We ran r²SCAN on Ga3N2P (P3m1) and found that its DOS near E<sub>F</sub> (about ±0.4 eV) is 0.053 states/eV per atom.

When Ge<sub>5</sub>SiN<sub>8</sub> (F-43m) is calculated with GLLB-SC, the calculated E<sub>g</sub> is 3.6 eV.